Calculated properties

DFT (LDA) run on KCuC2 in P42/mmc, tetragonal (remark: doubtful: it relaxed to a cell whose proportions differ from the given one's by over 8%) finished: calculated minimum vertical band gap = 1.610 eV
rVV10 run on Sn2PbGeSe2Te2 in Pm, -1.6% biaxial strain in the (001) plane finished: calculated energy band gap = 0.19 eV
DFT (LDA) run on GaGeIO6 in P312, trigonal finished: reciprocal of the direction-averaged inverse hole effective mass = 0.528 m0
DFT-r2SCAN run on Ca3BeN2O in P4/mmm, tetragonal finished: lattice constant a = 3.512 Å, cell length c = 8.125 Å, mass per unit volume = 2.871 g/cm³, mean nearest-neighbour distance = 1.998 Å
DFT-r2SCAN run on CsLi2N in P1, triclinic finished: formation enthalpy = -0.19 eV per atom
HSE12s run on MgPtGa3 in I4mm, tetragonal finished: average DOS within approximately ±0.2 eV of the Fermi level = 0.262 states/eV per atom
DFT-r2SCAN run on LiAuTe2 in P3m1, trigonal finished: average DOS within approximately ±0.2 eV of the Fermi level = 0.596 states/eV per atom, ⟨v_F⟩ = 5.144 10⁵ m/s, directionally averaged bare plasma frequency = 3.956 eV, in-plane Drude plasma frequency = 4.774 eV, Drude ħω_p (c-axis component) = 1.173 eV, ρ × λ (directional average) = 17.87 10⁻¹⁶ Ω m²
HISS+SOC run on Mo4AlC2As in P-6m2, hexagonal, on the lattice of Nb4AlC2As finished: average DOS within approximately ±0.2 eV of the Fermi level = 0.523 states/eV per atom
Stillinger-Weber (force field) run on ordered Cd0.25Hg0.75Se0.25Te0.75 in R3m, rhombohedral finished: average volume per atom = 32.3 Å3/atom
DFT-r2SCAN run on lithium niobate-type MgTiO3 (remark: doubtful) finished: conduction-band effective mass = 1.87 m0
DFT-PBEsol run on Ag2CuAl3 in Cmmm, orthorhombic finished: lowest optical-branch frequency at the BZ center (negative for an imaginary mode) = 75.59 cm⁻¹
DFT-r2SCAN run on Nb3VAu4 in I4/mmm, tetragonal finished: average DOS within approximately ±0.4 eV of the Fermi level = 0.759 states/eV per atom, spin polarisation in the vicinity of the Fermi level = -6.22 %, highest zone-center phonon frequency of the computed cell = 204.7 cm⁻¹, maximum site-projected spin moment = 1.852 Bohr magnetons
EAM (force field) run on Ta5W in P4/mmm finished: average volume per atom = 17.6 Å3/atom
HSE06+D3 run on He in Pm-3n, cubic (remark: doubtful: two programs disagree under rVV10) finished: mass per unit volume = 0.184 g/cm³, mean nearest-neighbour distance = 3.404 Å, lattice constant a = 6.614 Å, mean distance between the He site and its first-shell neighbors = 3.811 Å
HISS run on CoB in Pnma, orthorhombic, +1.6% biaxial strain in the (001) plane finished: average DOS within approximately ±0.2 eV of the Fermi level = 0.072 states/eV per atom, strain-induced change in total energy = 6.718 meV per atom, average in-plane normal stress (+ tensile, − compressive) = 8.748 GPa
DFT-PBEsol run on RbNa2SbO4 in I-42m, tetragonal, +3% biaxial strain in the (001) plane (remark: without LO-TO splitting) finished: highest optical phonon frequency at Γ = 694 cm⁻¹